Relaxed structures from a DFT study of an O vacancy near the interface of SiO2 on the polar faces of 4H-SiC (model 3)

They can include metastable forms and reference structures, such as a clean host or a free molecule. Learned potentials proposed many of the starting structures, and made any amorphous part.

A periodic cell (C91H8O61Si119, charge -2), relaxed in r2SCAN:
279
Lattice="11.0972 0 0 -0.4268 11.089 0 -0.2774 0.1456 26.3739" pbc="T T T"
C 4.119 4.499 0.601
C 3.276 7.485 0.575
C 0.041 0.053 0.737
C 8.034 0.791 0.659
C 5.03 1.527 0.691
C 1.961 2.184 0.744
C 10.132 3.013 0.717
C 7.131 3.766 0.662
C 1.156 5.221 0.735
C 6.315 6.71 0.748
C 5.51 9.648 0.665
C 9.3 5.967 0.775
C 0.336 8.173 0.78
C 8.514 8.984 0.809
C 2.417 10.41 0.83
Si 3.718 2.753 1.234
Si 9.775 1.264 1.269
Si 6.739 2.029 1.304
Si 0.729 3.498 1.331
Si 8.849 4.243 1.31
Si 5.849 4.984 1.3
Si 2.866 5.741 1.264
Si 8.032 7.204 1.335
Si 5.015 7.942 1.292
Si 4.191 10.886 1.279
Si -0.102 6.455 1.359
Si 2.033 8.657 1.367
Si 10.233 9.446 1.401
Si 7.177 10.185 1.361
Si 1.628 0.544 1.613
C 9.737 1.274 3.189
C 6.734 2.02 3.189
C 3.729 2.759 3.158
C 0.754 3.495 3.219
C 8.86 4.234 3.201
C 5.864 4.978 3.184
C 2.89 5.729 3.171
C -0.091 6.456 3.238
C 8.023 7.215 3.216
C 5.016 7.939 3.187
C 7.172 10.162 3.229
C 4.176 10.886 3.19
C 2.047 8.663 3.25
C 10.184 9.423 3.273
C 1.622 0.541 3.399
Si 6.309 0.296 3.849
Si 8.447 2.506 3.836
Si 5.445 3.253 3.821
Si 2.466 3.998 3.829
Si 7.582 5.473 3.833
Si 4.59 6.214 3.832
Si 6.731 8.431 3.846
Si 3.351 1.045 3.886
Si 0.319 1.79 3.906
Si 10.572 4.733 3.858
Si 1.617 6.941 3.871
Si 9.733 7.691 3.875
Si 3.751 9.166 3.86
Si 0.776 9.883 3.943
Si 8.887 10.651 3.872
C 6.314 0.291 5.736
C 8.449 2.506 5.727
C 5.457 3.25 5.715
C 2.475 3.994 5.726
C 10.584 4.732 5.745
C 7.587 5.472 5.721
C 4.598 6.213 5.723
C 6.734 8.426 5.735
C 3.752 9.169 5.749
C 3.342 1.04 5.765
C 0.333 1.782 5.778
C 1.622 6.945 5.756
C 9.731 7.686 5.757
C 0.773 9.896 5.809
C 8.881 10.643 5.756
Si 1.624 0.548 6.415
Si 9.726 1.28 6.394
Si 6.74 2.016 6.364
Si 3.756 2.767 6.377
Si 0.77 3.507 6.395
Si 8.874 4.239 6.359
Si 5.878 4.978 6.356
Si 2.899 5.714 6.383
Si -0.084 6.456 6.395
Si 8.02 7.195 6.371
Si 5.028 7.933 6.377
Si 2.053 8.664 6.415
Si 10.155 9.406 6.412
Si 7.171 10.148 6.383
Si 4.186 10.89 6.393
C 6.743 2.01 8.239
C 3.754 2.763 8.248
C 8.883 4.243 8.225
C 5.878 4.978 8.233
C 8.028 7.195 8.246
C 1.624 0.546 8.295
C 9.737 1.275 8.258
C 0.779 3.504 8.271
C 2.899 5.714 8.263
C -0.075 6.462 8.275
C 5.028 7.93 8.256
C 2.052 8.667 8.291
C 10.159 9.405 8.284
C 7.177 10.141 8.262
C 4.183 10.887 8.264
Si 7.174 3.745 8.85
Si 8.041 0.781 8.909
Si 5.026 1.53 8.893
Si 2.06 2.276 8.939
Si 10.16 3.002 8.889
Si 4.168 4.478 8.901
Si 1.196 5.224 8.937
Si 9.314 5.968 8.89
Si 6.324 6.705 8.876
Si 3.324 7.43 8.928
Si 0.345 8.186 8.948
Si 8.46 8.909 8.925
Si 5.466 9.656 8.9
Si 2.477 10.395 8.935
Si -0.519 11.13 8.938
C 10.15 3.022 10.741
C 7.175 3.75 10.707
C 6.333 6.707 10.747
C 8.069 0.78 10.774
C 5.026 1.528 10.771
C 2.084 2.284 10.825
C 4.162 4.478 10.786
C 1.192 5.215 10.818
C 9.33 5.977 10.768
C 3.323 7.423 10.822
C 8.469 8.895 10.828
C 5.473 9.649 10.778
C 2.476 10.402 10.81
C -0.518 11.103 10.81
C 0.357 8.193 10.855
Si 6.766 2.008 11.313
Si 8.892 4.24 11.33
Si 5.886 4.976 11.32
Si 8.04 7.154 11.442
Si 5.042 7.917 11.396
Si 7.195 10.154 11.402
Si 4.185 10.885 11.406
Si 1.582 0.583 11.473
Si 9.843 1.334 11.539
Si 3.778 2.767 11.496
Si 0.733 3.441 11.484
Si 2.88 5.687 11.483
Si -0.062 6.458 11.46
Si 2.074 8.691 11.482
Si 10.165 9.424 11.502
C 6.731 2 13.123
C 8.914 4.246 13.148
C 5.868 4.987 13.132
C 5.05 7.883 13.267
C 7.171 10.107 13.278
C 4.222 10.874 13.29
C 1.688 0.525 13.351
Si 0.295 1.782 13.393
C 0.742 3.581 13.383
C 2.888 5.68 13.418
C -0.049 6.493 13.364
C 8.043 7.107 13.364
C 2.107 8.694 13.406
C 9.59 1.311 13.545
C 3.801 2.775 13.479
C 10.164 9.458 13.451
Si 6.351 0.328 13.782
Si 6.761 8.352 13.845
Si 8.288 2.656 13.926
Si 5.649 3.302 13.911
Si 10.524 4.777 13.912
Si 7.548 5.262 13.898
Si 4.637 6.142 13.86
Si 3.392 1.007 13.962
Si 1.663 6.975 14.019
Si 9.736 7.685 14.002
Si 3.868 9.155 13.97
Si 0.824 9.944 14.031
Si 2.409 3.939 14.139
Si 8.798 10.65 14.053
C 7.15 3.758 15.134
O 6.47 0.519 15.404
O 10.12 4.975 15.498
O 4.822 5.959 15.482
H 9.726 7.683 15.483
O 6.72 8.248 15.474
O 3.431 0.759 15.577
O 4.23 9.108 15.613
O 2.149 3.794 15.741
O 1.741 7.16 15.664
O 0.997 10.073 15.67
O 8.473 10.581 15.695
H 7.162 3.757 16.218
Si 2.184 0.205 16.466
Si 5.562 8.725 16.498
Si 7.124 11.063 16.471
O 1.15 1.405 16.643
Si 10.478 4.852 17.067
Si 4.682 6.054 17.076
Si 1.808 6.753 17.225
Si 1.574 2.953 17.259
O 6.295 9.929 17.309
O -0.119 3.378 17.355
O 7.91 1.183 17.468
O 0.558 5.843 17.54
O 5.256 7.513 17.523
O 3.165 5.968 17.554
O 5.463 4.847 17.797
O 2.418 10.754 17.844
O 9.279 5.506 17.992
O 1.736 7.901 18.385
Si 7.596 1.688 18.941
O 7.039 3.202 18.998
Si 5.704 4.099 19.198
Si 9.573 6.269 19.4
O 10.446 7.655 19.437
Si 2.463 10.586 19.43
O 6.509 0.721 19.681
O 4.487 3.155 19.673
Si 0.852 8.215 19.711
O 8.981 1.615 19.784
O 3.773 9.663 19.816
O 1.099 9.816 19.923
O 8.125 6.702 19.975
O 2.998 0.936 20.179
O 5.955 5.223 20.341
O 10.343 5.173 20.342
O 5.804 7.881 20.463
Si 6.723 6.581 20.748
Si 3.818 2.192 20.788
Si 4.707 8.974 20.948
O 1.3 7.568 21.154
Si 6.253 0.621 21.285
Si 9.04 1.682 21.384
O 5.013 1.559 21.702
O 5.531 10.17 21.692
O 2.917 3.069 21.802
Si 10.323 4.502 21.8
O 9.419 3.167 21.854
O 10.122 0.65 21.993
O 7.595 1.211 21.986
O 3.737 8.2 21.982
O 2.821 5.721 22.101
O 7.071 6.451 22.338
Si 2.44 7.29 22.268
O 0.677 4.206 22.427
Si 2.278 4.288 22.625
O 9.587 5.546 22.772
O 8.748 9.635 23.25
Si 8.203 6.02 23.398
Si 9.505 11.057 23.434
O 2.02 7.6 23.848
O -0.123 11.024 24.107
O 2.658 4.229 24.222
O 8.654 7.279 24.291
Si 8.061 8.745 24.414
O 9.034 0.825 24.46
O 7.675 4.957 24.469
O 6.454 8.635 24.515
O 5.233 4.075 24.613
O 7.172 2.447 24.651
O 3.966 9.111 24.672
O 5.955 11.119 24.66
O 4.093 6.403 24.751
Si 3.174 7.729 25.035
Si 3.897 4.822 25.109
Si 7.597 1 25.182
Si 6.73 3.878 25.186
Si 5.384 9.685 25.185
Si 0.826 0.392 25.557
O 1.369 1.965 25.694
O 8.554 9.433 25.783
O 1.751 10.547 25.777
H 4.758 1.656 25.966
H 9.89 3.18 25.992
H 0.83 5.359 26.01
H 6.057 6.852 26.027
H 9.056 6.128 26.059
H 0.059 8.331 26.057

A periodic cell (C91H8O61Si119, charge +2), relaxed in r2SCAN:
279
Lattice="11.0972 0 0 -0.4268 11.089 0 -0.2774 0.1456 26.3739" pbc="T T T"
C 4.125 4.508 0.591
C 3.275 7.499 0.574
C 0.036 0.058 0.736
C 8.03 0.795 0.658
C 5.031 1.538 0.683
C 1.966 2.176 0.722
C 10.133 3.017 0.715
C 7.138 3.774 0.659
C 1.16 5.225 0.729
C 6.312 6.718 0.745
C 5.508 9.655 0.663
C 9.299 5.975 0.776
C 0.334 8.181 0.774
C 8.509 8.986 0.8
C 2.421 10.433 0.816
Si 3.724 2.772 1.223
Si 9.76 1.272 1.264
Si 6.741 2.041 1.293
Si 0.717 3.513 1.33
Si 8.844 4.254 1.306
Si 5.851 4.992 1.288
Si 2.869 5.753 1.253
Si 8.025 7.212 1.33
Si 5.011 7.953 1.286
Si 4.198 10.899 1.273
Si -0.108 6.465 1.354
Si 2.024 8.662 1.364
Si 10.221 9.451 1.396
Si 7.17 10.195 1.354
Si 1.604 0.549 1.62
C 9.734 1.284 3.191
C 6.732 2.03 3.188
C 3.726 2.769 3.153
C 0.755 3.504 3.217
C 8.861 4.244 3.203
C 5.864 4.989 3.182
C 2.89 5.741 3.168
C -0.091 6.468 3.238
C 8.021 7.224 3.219
C 5.014 7.951 3.187
C 2.044 8.681 3.248
C 7.17 10.171 3.229
C 4.174 10.899 3.19
C 10.181 9.434 3.273
C 1.618 0.552 3.404
Si 6.305 0.309 3.841
Si 8.44 2.519 3.83
Si 5.442 3.267 3.812
Si 2.465 4.014 3.823
Si 7.579 5.485 3.829
Si 4.59 6.227 3.823
Si 6.726 8.443 3.841
Si 3.35 1.059 3.88
Si 0.31 1.804 3.904
Si 10.566 4.748 3.853
Si 1.615 6.954 3.863
Si 9.726 7.706 3.872
Si 3.75 9.18 3.853
Si 0.768 9.895 3.944
Si 8.879 10.662 3.868
C 6.309 0.303 5.737
C 8.445 2.52 5.73
C 5.451 3.264 5.714
C 2.471 4.01 5.728
C 10.582 4.748 5.746
C 7.587 5.484 5.726
C 4.597 6.226 5.721
C 6.73 8.438 5.738
C 3.749 9.183 5.75
C 3.337 1.054 5.768
C 0.329 1.797 5.783
C 1.621 6.962 5.755
C 9.728 7.706 5.763
C 0.769 9.911 5.815
C 8.877 10.657 5.761
Si 5.876 4.992 6.347
Si 1.621 0.561 6.41
Si 9.722 1.293 6.386
Si 6.734 2.028 6.351
Si 3.752 2.781 6.371
Si 0.769 3.523 6.387
Si 8.874 4.251 6.355
Si 2.901 5.73 6.373
Si -0.083 6.475 6.386
Si 8.017 7.21 6.366
Si 5.025 7.945 6.37
Si 2.054 8.679 6.41
Si 10.153 9.425 6.415
Si 7.165 10.159 6.374
Si 4.181 10.902 6.385
C 6.733 2.027 8.236
C 8.883 4.258 8.236
C 5.872 4.997 8.234
C 8.023 7.215 8.248
C 1.615 0.566 8.305
C 9.728 1.292 8.263
C 3.745 2.782 8.254
C 0.772 3.524 8.276
C 2.895 5.736 8.262
C -0.079 6.488 8.274
C 5.021 7.946 8.259
C 2.048 8.688 8.297
C 10.154 9.435 8.305
C 7.168 10.155 8.265
C 4.173 10.902 8.268
Si 7.168 3.761 8.839
Si -0.096 0.071 8.949
Si 8.027 0.794 8.884
Si 5.017 1.543 8.883
Si 2.054 2.292 8.933
Si 10.159 3.012 8.886
Si 4.166 4.496 8.895
Si 1.196 5.25 8.916
Si 9.311 5.99 8.881
Si 6.321 6.722 8.873
Si 3.321 7.447 8.928
Si 0.345 8.21 8.947
Si 8.455 8.925 8.928
Si 5.458 9.667 8.896
Si 2.471 10.412 8.933
C 7.168 3.767 10.7
C 6.327 6.728 10.749
C 8.029 0.788 10.764
C 5.007 1.546 10.766
C 2.055 2.303 10.84
C 10.158 3.006 10.766
C 4.154 4.501 10.787
C 1.188 5.258 10.808
C 9.326 5.999 10.761
C 3.312 7.446 10.833
C 8.464 8.919 10.837
C 5.456 9.665 10.78
C 2.464 10.42 10.829
C -0.104 0.085 10.863
C 0.348 8.233 10.857
Si 6.731 2.04 11.307
Si 8.88 4.266 11.317
Si 5.88 5.002 11.319
Si 0.744 3.536 11.429
Si 8.029 7.176 11.449
Si 5.032 7.935 11.407
Si 7.166 10.156 11.411
Si 4.18 10.906 11.416
Si 1.611 0.583 11.476
Si 9.691 1.322 11.491
Si 3.771 2.793 11.491
Si 2.88 5.719 11.489
Si -0.078 6.505 11.453
Si 2.06 8.707 11.508
Si 10.153 9.456 11.527
C 6.734 2.014 13.114
C 8.911 4.27 13.131
C 5.869 5.002 13.131
C 0.718 3.557 13.291
C -0.053 6.524 13.343
C 5.044 7.897 13.275
C 7.162 10.129 13.281
C 4.209 10.894 13.296
C 1.627 0.599 13.354
C 2.881 5.694 13.442
C 8.041 7.126 13.37
C 2.096 8.718 13.441
C 9.651 1.336 13.46
C 3.808 2.791 13.466
C 10.161 9.479 13.47
Si 6.339 0.35 13.801
Si 8.288 2.688 13.901
Si 5.659 3.322 13.915
Si 10.518 4.816 13.861
Si 7.545 5.29 13.901
Si 4.646 6.158 13.886
Si 6.752 8.371 13.868
Si 3.374 1.03 13.957
Si 0.297 1.85 14.001
Si 9.728 7.707 14.021
Si 3.866 9.171 13.992
Si 8.793 10.677 14.044
Si 2.398 3.94 14.05
Si 1.641 6.994 14.054
Si 0.813 9.985 14.058
C 7.172 3.768 15.131
O 6.471 0.57 15.41
O 10.185 5.011 15.459
O 4.883 5.951 15.487
H 9.727 7.69 15.499
O 6.714 8.268 15.487
O 3.407 0.814 15.573
O 4.229 9.138 15.619
O 2.021 3.618 15.656
O 1.66 7.096 15.698
O 0.995 10.162 15.695
O 8.476 10.678 15.674
Si 0.845 2.529 16.194
H 7.172 3.769 16.216
Si 5.558 8.748 16.523
Si 7.12 11.111 16.491
Si 2.329 0.125 16.575
Si 10.468 4.807 17.039
O 1.417 1.344 17.131
O -0.3 3.222 17.131
Si 4.732 6.045 17.092
Si 1.815 6.621 17.249
O 6.3 9.96 17.302
O 7.925 1.217 17.484
O 3.201 5.858 17.482
O 5.231 7.531 17.528
O 0.68 5.554 17.563
O 5.527 4.856 17.815
O 2.641 10.564 17.831
O 9.321 5.459 17.977
O 1.728 7.758 18.391
Si 7.607 1.676 18.982
O 7.024 3.178 19.039
Si 5.694 4.079 19.225
Si 9.582 6.196 19.427
O 10.458 7.577 19.43
Si 2.533 10.503 19.445
O 4.438 3.129 19.609
O 6.548 0.663 19.69
Si 0.859 8.154 19.714
O 9 1.639 19.807
O 1.124 9.762 19.835
O 3.807 9.594 19.894
O 8.119 6.586 19.968
O 3.015 0.907 20.091
O 10.365 5.083 20.329
O 5.909 5.184 20.386
O 5.85 7.842 20.499
Si 3.827 2.15 20.761
Si 6.732 6.518 20.783
Si 4.753 8.914 21.021
O 1.321 7.561 21.163
Si 6.274 0.574 21.297
Si 9.04 1.687 21.414
O 5.02 1.519 21.661
O 5.561 10.133 21.742
O 2.919 3.027 21.766
Si 10.339 4.47 21.823
O 9.385 3.172 21.911
O 10.134 0.656 22.003
O 7.599 1.192 22.002
O 3.78 8.125 22.037
O 2.801 5.68 22.103
Si 2.447 7.253 22.284
O 0.686 4.13 22.44
O 7.103 6.392 22.363
Si 2.288 4.236 22.619
O 9.653 5.585 22.754
O 8.736 9.632 23.251
Si 8.261 6.002 23.407
Si 9.502 11.048 23.431
O 2.005 7.585 23.855
O -0.123 11.002 24.11
O 2.697 4.182 24.212
O 8.662 7.273 24.311
Si 8.056 8.735 24.41
O 9.048 0.821 24.475
O 7.785 4.913 24.483
O 6.449 8.619 24.527
O 5.282 4.132 24.6
O 7.153 2.434 24.654
O 3.95 9.123 24.679
O 5.96 11.111 24.657
O 4.087 6.411 24.754
Si 3.168 7.733 25.021
Si 3.917 4.825 25.083
Si 7.599 0.994 25.168
Si 6.767 3.886 25.169
Si 5.381 9.682 25.171
Si 0.806 0.391 25.549
O 1.385 1.964 25.708
O 8.548 9.432 25.784
O 1.768 10.595 25.79
H 4.762 1.665 25.958
H 9.888 3.188 25.99
H 0.83 5.362 26.003
H 6.055 6.864 26.024
H 0.052 8.338 26.049
H 9.051 6.14 26.06

A periodic cell (C91H8O61Si119, charge +1, net moment 1 μB), relaxed in r2SCAN:
279
Lattice="11.0972 0 0 -0.4268 11.089 0 -0.2774 0.1456 26.3739" pbc="T T T"
C 4.118 4.5 0.61
C 3.28 7.484 0.581
C 0.047 0.051 0.745
C 8.038 0.791 0.663
C 5.034 1.525 0.703
C 10.138 3.009 0.726
C 7.131 3.766 0.66
C 1.161 5.218 0.749
C 5.511 9.648 0.671
C 1.968 2.182 0.757
C 9.304 5.963 0.78
C 6.319 6.709 0.757
C 0.341 8.168 0.793
C 8.519 8.981 0.819
C 2.421 10.408 0.84
Si 3.723 2.752 1.24
Si 9.78 1.26 1.269
Si 6.744 2.028 1.305
Si 0.735 3.494 1.337
Si 8.852 4.238 1.307
Si 5.852 4.982 1.3
Si 2.87 5.741 1.27
Si 8.038 7.2 1.339
Si 5.02 7.94 1.293
Si 4.195 10.884 1.283
Si -0.098 6.451 1.364
Si 2.038 8.654 1.371
Si 10.24 9.443 1.405
Si 7.182 10.184 1.36
Si 1.633 0.54 1.62
C 9.746 1.267 3.201
C 6.744 2.015 3.2
C 3.74 2.753 3.173
C 0.763 3.489 3.235
C 8.869 4.227 3.211
C 5.874 4.972 3.196
C 2.9 5.723 3.185
C 8.034 7.207 3.23
C 5.026 7.933 3.197
C 7.182 10.156 3.238
C 4.185 10.88 3.203
C -0.083 6.449 3.253
C 2.057 8.657 3.263
C 10.194 9.417 3.287
C 1.631 0.534 3.413
Si 6.32 0.29 3.848
Si 8.457 2.5 3.836
Si 5.456 3.246 3.823
Si 2.476 3.992 3.832
Si 7.594 5.464 3.836
Si 4.602 6.207 3.832
Si 6.742 8.424 3.846
Si 3.362 1.038 3.888
Si 0.329 1.782 3.908
Si 10.581 4.725 3.859
Si 1.627 6.934 3.873
Si 9.744 7.686 3.879
Si 3.762 9.159 3.861
Si 0.786 9.876 3.946
Si 8.897 10.643 3.872
C 6.329 0.281 5.749
C 8.464 2.496 5.744
C 5.471 3.239 5.732
C 2.489 3.983 5.744
C 7.606 5.458 5.741
C 4.614 6.201 5.737
C 6.751 8.415 5.748
C 3.356 1.029 5.781
C 0.347 1.771 5.795
C 10.598 4.722 5.762
C 1.638 6.934 5.771
C 9.748 7.679 5.777
C 3.768 9.158 5.762
C 0.789 9.886 5.824
C 8.896 10.634 5.772
Si 1.639 0.537 6.411
Si 9.741 1.269 6.392
Si 6.755 2.005 6.361
Si 3.771 2.756 6.378
Si 0.785 3.496 6.393
Si 8.893 4.225 6.366
Si 5.896 4.967 6.355
Si 2.915 5.703 6.381
Si -0.067 6.446 6.394
Si 8.036 7.183 6.37
Si 5.045 7.921 6.374
Si 2.07 8.653 6.411
Si 10.172 9.399 6.415
Si 7.186 10.136 6.378
Si 4.202 10.878 6.388
C 5.901 4.962 8.25
C 1.642 0.533 8.316
C 9.755 1.261 8.28
C 6.763 1.995 8.257
C 3.772 2.748 8.27
C 0.798 3.488 8.294
C 8.91 4.222 8.26
C 2.918 5.699 8.282
C -0.053 6.448 8.294
C 8.049 7.179 8.261
C 5.05 7.914 8.269
C 2.073 8.653 8.305
C 10.18 9.399 8.314
C 7.195 10.126 8.277
C 4.202 10.872 8.279
Si 8.057 0.763 8.892
Si 5.047 1.514 8.889
Si 2.08 2.261 8.934
Si 10.188 2.978 8.899
Si 7.194 3.731 8.853
Si 4.193 4.465 8.899
Si 1.217 5.208 8.929
Si 9.335 5.955 8.891
Si 6.345 6.689 8.877
Si 3.348 7.416 8.92
Si 0.368 8.171 8.945
Si 8.477 8.891 8.923
Si 5.485 9.637 8.896
Si 2.499 10.378 8.922
Si -0.498 11.125 8.941
C 7.205 3.73 10.725
C 8.071 0.752 10.791
C 5.049 1.509 10.786
C 10.2 2.964 10.802
C 4.191 4.461 10.801
C 1.217 5.198 10.85
C 9.357 5.953 10.782
C 6.357 6.688 10.762
C 3.349 7.406 10.829
C 8.489 8.875 10.838
C 5.492 9.63 10.79
C 2.506 10.376 10.824
C 2.092 2.258 10.862
C 0.379 8.179 10.868
C -0.495 11.125 10.869
Si 6.778 2.002 11.32
Si 8.92 4.221 11.335
Si 5.918 4.962 11.33
Si 1.657 0.522 11.439
Si 8.062 7.13 11.445
Si 5.069 7.897 11.401
Si 7.206 10.113 11.41
Si 4.221 10.865 11.408
Si 9.746 1.272 11.488
Si 3.814 2.753 11.486
Si 0.787 3.47 11.464
Si 2.921 5.683 11.473
Si -0.047 6.449 11.466
Si 2.101 8.657 11.478
Si 10.177 9.398 11.502
C 6.787 1.978 13.136
C 8.953 4.226 13.159
C 5.901 4.968 13.154
C 1.68 0.518 13.333
C 5.078 7.87 13.281
C 7.201 10.095 13.291
C 4.249 10.858 13.303
C 0.774 3.463 13.425
C 2.92 5.675 13.419
C -0.018 6.456 13.379
C 8.068 7.084 13.379
C 2.138 8.67 13.411
C 10.175 9.414 13.449
C 9.73 1.29 13.55
C 3.848 2.756 13.493
Si 6.383 0.311 13.799
Si 3.43 0.987 13.934
Si 8.339 2.649 13.935
Si 5.71 3.285 13.928
Si 10.549 4.748 13.909
Si 7.583 5.251 13.905
Si 4.677 6.134 13.878
Si 6.79 8.334 13.864
Si 0.408 1.713 13.953
Si 2.486 3.953 14.045
Si 1.684 6.961 14.039
Si 9.755 7.646 14.018
Si 3.902 9.136 13.988
Si 0.824 9.881 13.97
Si 8.829 10.617 14.061
C 7.211 3.731 15.152
O 6.483 0.524 15.415
O 10.192 4.904 15.514
O 4.816 5.952 15.499
H 9.756 7.649 15.5
O 6.75 8.248 15.49
O 3.382 0.765 15.577
O 4.255 9.121 15.631
O 0.931 10.035 15.628
O 2.182 3.877 15.706
O 1.733 7.152 15.682
O 8.502 10.641 15.698
O 0.948 1.506 15.87
H 7.202 3.747 16.238
Si 2.07 0.205 16.326
Si 5.598 8.737 16.517
Si 7.142 11.096 16.496
Si 1.388 2.919 16.766
Si 10.482 4.899 17.094
Si 4.695 6.072 17.097
O -0.059 3.376 17.348
Si 1.814 6.787 17.259
O 6.332 9.943 17.318
O 7.917 1.236 17.468
O 5.273 7.527 17.53
O 0.626 5.778 17.565
O 3.171 5.997 17.579
O 5.451 4.84 17.785
O 1.989 11.063 17.858
O 9.275 5.502 17.978
O 1.669 7.944 18.385
Si 7.576 1.721 18.956
O 7.003 3.231 19.025
Si 5.658 4.118 19.215
Si 9.491 6.276 19.422
O 10.377 7.651 19.397
Si 2.308 10.681 19.429
O 6.472 0.748 19.642
O 4.394 3.179 19.608
Si 0.764 8.234 19.729
O 3.657 9.766 19.682
O 8.964 1.64 19.787
O 8.019 6.702 19.911
O 0.993 9.845 19.916
O 2.89 1.027 20.168
O 10.267 5.159 20.32
O 5.86 5.255 20.344
O 5.686 7.914 20.391
Si 6.625 6.632 20.731
Si 3.768 2.248 20.796
Si 4.589 9.033 20.843
O 1.185 7.584 21.163
Si 6.207 0.647 21.251
Si 9.012 1.678 21.4
O 5.419 10.205 21.605
O 4.981 1.612 21.656
O 2.873 3.143 21.781
Si 10.261 4.515 21.807
O 9.386 3.164 21.865
O 3.597 8.293 21.868
O 10.097 0.645 21.988
O 7.554 1.202 21.96
O 2.766 5.774 22.082
O 7.008 6.535 22.308
Si 2.363 7.336 22.262
O 0.628 4.26 22.416
Si 2.23 4.348 22.635
O 9.492 5.577 22.717
O 8.764 9.629 23.256
Si 8.124 6.056 23.379
Si 9.509 11.057 23.441
O 2.006 7.631 23.849
O -0.115 11.046 24.104
O 2.619 4.267 24.219
O 8.623 7.277 24.293
O 7.585 4.983 24.427
Si 8.063 8.755 24.425
O 9.024 0.822 24.454
O 6.457 8.658 24.519
O 7.184 2.457 24.647
O 5.189 4.032 24.623
O 4.08 6.402 24.745
O 3.969 9.109 24.664
O 5.939 11.136 24.665
Si 3.172 7.734 25.036
Si 3.876 4.823 25.113
Si 7.592 1.007 25.182
Si 6.701 3.876 25.177
Si 5.379 9.696 25.187
Si 0.835 0.394 25.561
O 1.381 1.966 25.709
O 8.569 9.428 25.796
O 1.755 10.543 25.787
H 4.759 1.653 25.978
H 9.901 3.174 26.001
H 0.834 5.354 26.023
H 6.064 6.851 26.035
H 9.061 6.129 26.062
H 0.064 8.326 26.068
